DFT results

[LAK + Boltzmann transport with a constant mean free path] CsCl-type RuGa, at the r2SCAN equilibrium geometry (remark: the same calculation in r2SCAN missed its lab check): ordinary R_H (295 K, B → 0) = 1.51 ×10⁻¹⁰ m³/C
[r²SCAN+rVV10] vacancy-compensated Gd-doped Pca2₁ ZrO2, Gd on 6.25% of cation sites and vacancies on 1.56% of O sites, (001) film biaxially strained by +2%, one Zr30Gd2O63 SQS, P reversal in 32 f.u., lowest path found, path unconstrained (remark: not checked against measurements; the path passes a structure below both polar states): ΔE_sw (switching barrier) = 10.7 meV per formula unit
[transition-state theory on optB88-vdW//r²SCAN+rVV10] clean TiN (100) facet, reaction AlMe2(OiPr) → AlMe(OiPr)* + Me* (AlMe2(OiPr) = isopropoxodimethylaluminium), 1.16 nm² surface unit cell, gas-phase pressure of 10 Pa (remark: r2SCAN+rVV10 missed its lab check on sticking probabilities; with estimated vibrations): log10 of the forward rate constant from the adsorbed state (s⁻¹) at 250 °C = -6.1
[harmonic transition-state theory on r²SCAN+rVV10//rev-vdW-DF2] dissociation of adsorbed SiCl3 into SiCl2* and Cl* on Si-terminated TaSi2(10-12) (remark: the same calculation in rev-vdW-DF2 missed its lab check on barriers): 200 °C forward rate constant, log10(k/s⁻¹) = 9.5, 300 °C forward rate constant, log10(k/s⁻¹) = 10.0, 400 °C forward rate constant, log10(k/s⁻¹) = 10.4, lg(k_rev/s⁻¹) at 300 °C, site-normalised, unit coverages = 7.1
[r²SCAN+rVV10] vacancy-compensated Sr-doped ZrO2 in the antipolar Pbca structure, 3.12% Sr on cation sites, 1.56% V_O on O sites, -3% biaxial strain relative to the polar phase's (111) plane, lowest-energy orientation for this phase, one Zr31SrO63 SQS cell: mean q_B(Sr) = 1.59 e, mean q_B(Zr) = 2.68 e, mean q_B(O) = -1.34 e
[r2SCAN] cubic gold (Fm-3m), tensile loading in the [111] direction, uniaxial stress state (remark: past the first instability in r2SCAN): true stress at 18.8% elongation = 7.40 GPa, true stress at 20% elongation = 6.97 GPa
[scalar-relativistic r²SCAN] free pair of neutral fluorine and argon atoms, lowest-energy spin-unrestricted solution found (remark: spin-contaminated, so the true ground state's may differ): net number of unpaired spins at a separation of 0.1 Å = 1
[HSE06] monoclinic HfO2 (P21/c), interstitial Ta, charge -2, spin 1/2, about C1 symmetry, nucleus: Hf with 7 O at 2.09 to 2.26 Å, 2.86 Å from the atom with the most spin (remark: this charge is never the stable one): Voronoi spin population of the atom = 0.069 electrons, site-projected net spin of p character (PAW sphere) = 0.001 electrons, d-projected spin magnetization within the atom's PAW sphere = 0.064 electrons
[PBEsol] Re substituting for Mo at the Σ9 (114)[1-10] symmetric tilt grain boundary in bcc Mo, one Re atom per 0.21 nm² of GB area, tension normal to the GB at 0 K, lateral lattice parameters fixed, 36-site bicrystal, minimum width 4.5 Å, GB spacing 14 Å (remark: not checked against measurements; usually a few % past an instability): ideal tensile strength σ_max (peak normal stress) = 33.5 GPa
[r²SCAN ΔSCF on r²SCAN+rVV10 geometries] adsorbate-free Cu(111), O atom (bonded to C, and to Cu of the surface) of intact adsorbed CF3COOH, 1.14 nm⁻² coverage (remark: not checked against measurements): BE(O 1s) + Φ(adsorbate-free surface) − BE(O 1s, O bonded to C in CF3COOH gas) = -2.30 eV, initial-state component of the O 1s binding energy shift with respect to O bound to C in gaseous CF3COOH, vacuum-referenced by adding the adsorbate-free surface's work function = 1.02 eV, O 1s final-state shift (screening part only) vs. C-bonded O in CF3COOH(g), after adding the adsorbate-free surface work function = -3.32 eV
[rev-vdW-DF2] adlayer of TiCp on Si-terminated C54-TiSi2(111), slab area 1.82 × 10⁻¹⁴ cm² per cell (remark: not checked against measurements; the surface itself rearranges; a forced packing, past saturation; the program warned about an electronic state): mean energy of formation per adsorbate from Ti(s), CH4(g) and H2(g) at 5.0 per nm² = 4.65 eV
[TASK on r²SCAN geometries] P63mc ZnO containing 1.2×10²¹ cm⁻³ of Al_Zn substitutional defects (2.78% of Zn sites), neutral dopants in a periodic supercell, undoped r2SCAN lattice parameters, without SOC (remark: the same calculation in HSE06 missed its lab check): calculated electron-induced band gap change in the pristine host (jellium model, equal carrier density) = -0.068 eV, increase in the absorption threshold energy on adding the same number of electrons to the undoped host in jellium = 1.225 eV, electron optical effective mass (undoped host, same electron concentration, jellium background) = 0.458 m_0, unscreened plasma energy ħω_p of the undoped host at the same electron density in jellium = 1.88 eV
[ωB97M-V/SMD//B3LYP-D4] HF-promoted Si–N hydrolysis of the silicon nitride model cluster Si(NH2)3-N(SiH3)2 in water, plus 3 explicit H2O, etchant conc. 1 M, proceeding associatively (remark: this method missed its lab check): ΔE_elec of the reactant complex vs. separated reactants = -59.8 kJ/mol, electronic energy change from the separated reactants to the first transition state (forming the Si-O bond) = -38.0 kJ/mol, relative electronic energy of the first intermediate (adduct, separated reactants = 0) = -71.8 kJ/mol, E_el(TS2, 2 H transfers) − E_el(separated reactants) = -50.5 kJ/mol, electronic energy change on forming the second intermediate (an adduct) from the isolated reactants = -73.3 kJ/mol, ΔE‡ of TS3 for 2 H transfers, measured from the separated reactants = -51.4 kJ/mol
[HSE06] MgO (Fm-3m), C on O's site, charge +2, spin 1, about C2v symmetry, nucleus: O with 6 Mg at 1.92 to 2.16 Å, 3.11 Å from the atom with the most spin, mean of 2 alike (remark: this charge is never the stable one): site-projected net spin of p character (PAW sphere) = 0.017 electrons
[r²SCAN+rVV10] orthorhombic Pca2_1 ZrO2 with La and Ce on 6.25% and 3.12% of the cation sites and compensating V_O on 1.56% of the O sites, fully relaxed, one Zr29La2CeO63 special quasirandom structure (SQS), single-domain, x_1 along the long axis and x_3 along P, with P referenced to fluorite (remark: not checked against measurements): elastic tensor component C44 = 79 GPa, elastic tensor component C55 = 72 GPa, elastic tensor component C66 = 104 GPa
[transition-state theory on HSE06-D3(BJ)//r²SCAN+rVV10] otherwise hydrogen-covered silicon (001)-(2×1) surface with SB steps in the nonrebonded configuration, reaction SiH3CH3(g) → SiH3* + CH3* (dissociative adsorption) at two neighbouring atoms of a step's edge (bare Si and bare Si), slab model with a 4.73 nm² lateral cell (remark: r2SCAN+rVV10 missed its lab check on barriers; a spin crossing wasn't calculated): log10 of the rate in s⁻¹ per unoccupied site for gas-phase reactant at 1 Torr crossing the barrier at 400 °C = -3.5, log10 of the rate in s⁻¹ per unoccupied site for gas-phase reactant at 1 Torr crossing the barrier at 600 °C = -2.2, log10 of the rate in s⁻¹ per unoccupied site for gas-phase reactant at 1 Torr crossing the barrier at 800 °C = -1.4, log10 of the rate in s⁻¹ per unoccupied site for gas-phase reactant at 1 Torr crossing the barrier at 1000 °C = -0.8, lg(k/s⁻¹), adsorbed state → TS, at 400 °C = 3.5, lg(k/s⁻¹), adsorbed state → TS, at 600 °C = 5.2
[scalar-relativistic r²SCAN] free pair of neutral palladium and lanthanum atoms, lowest state found, positive when the dipole vector (− to +) points toward La: dipole moment μ at an interatomic distance of 0.35 Å = 3.73 D, dipole moment μ at an interatomic distance of 0.4 Å = 3.90 D, dipole moment μ at an interatomic distance of 0.45 Å = 1.20 D, dipole moment μ at an interatomic distance of 0.5 Å = -0.06 D, dipole moment μ at an interatomic distance of 0.6 Å = 0.77 D, dipole moment μ at an interatomic distance of 0.7 Å = 1.80 D
[rev-vdW-DF2] Al(CH3)3 adsorbed on Al/Ni-terminated NiAl(110) precovered with 3.7 (Cp) per nm², 1.64 nm² cell (remark: it may split as it lands): q_ads (Bader) = -0.01 e, change in surface work function after adsorption = 0.41 eV, harmonic ν_max of the adsorbate = 2993 cm⁻¹
[HSE06 ΔSCF on r²SCAN+rVV10 geometries] bare monoclinic ZrO2(-111), surface Zr atom (bonded to 6 O, and to O of the adsorbate; 1.4 Å below the adsorbate-free surface's top heavy atom; one of 3 alike) beside intact adsorbed Mo(CO)6, coverage 0.75 per nm² (remark: its lab check passed, but had no case like this; its calibration, in a metal, may not carry over; less sure, as electrons probably drifted into a level that the hole pulls down; less sure for a transition metal in a compound): Zr 3d5/2 XPS peak position on a binding-energy scale zeroed at the adsorbate-free surface's vacuum level and calibrated with one measured line = 186.82 eV
[scalar-relativistic PBE0] free pair of neutral argon and palladium atoms, state: lowest found, energy reference: free atoms (remark: not checked against measurements): E_int at R = 1.2 Å = 47.13 eV, E_int at R = 1.3 Å = 30.69 eV, E_int at R = 1.4 Å = 19.83 eV, E_int at R = 1.5 Å = 12.63 eV, E_int at R = 1.6 Å = 7.893 eV, E_int at R = 1.8 Å = 2.863 eV
[PBEsol] diamond-cubic germanium, Cr at an interstitial site, most stable configuration on the diffusion path (remark: the same calculation in r2SCAN missed its lab check): relaxation volume ΔV_rel of the +1 charge state, Fermi energy at the valence band edge = 11.4 Å³, trace of the relaxation volume tensor for q = +1, E_F at the CBM = 18.5 Å³
[LAK + Boltzmann transport with a constant mean free path] orthorhombic Pb2BiAuTe2S3 (Pmmn), DFT-r2SCAN optimised structure, a_0 < c_0 < b_0 (remark: the same calculation in r2SCAN missed its lab check; without dispersion, so weakly bound layers or chains may lie too far apart; so anisotropic that a polycrystal's value can lie far from the mean; numerically unsure, as it hardly conducts in one direction): apparent carrier concentration from the magnitude of the mean Hall coefficient at 295 K = 1.47 ×10²² cm⁻³
[rev-vdW-DF2] (101) surface of α-cristobalite SiO2 with 4.9 Q³ silanols/nm², band of the rock of SiH2 bonded to I and O (mixed with the twist of SiH2 bonded to I and O; skeletal bend at SiH2 bonded to I and O; one mode per cell) at the reacting site before the step O-SiH2I* + H2O → O-SiH2(OH)* + HI (earlier: SiH2I2 binds at O-H and loses I as HI), computational cell 1.6 nm² in area (remark: such values missed their lab check in r2SCAN+rVV10): harmonic vibrational frequency = 559 cm⁻¹
[LDA] ZnO:Li,In (8.33 and 8.33 cat%, respectively), layered hexagonal structure with the layers fixed flat, stress-free, Zn40Li4In4O48 SQS supercell, one configuration (remark: not checked against measurements): total energy difference with respect to the wurtzite phase = 77.4 meV per formula unit